First-principles data

DFT-PBEsol predicts that Na2CuSbS4 (Amm2, orthorhombic) (-1.5% isotropic strain within the (001) plane) has a calculated band gap Eg of 0.00 eV.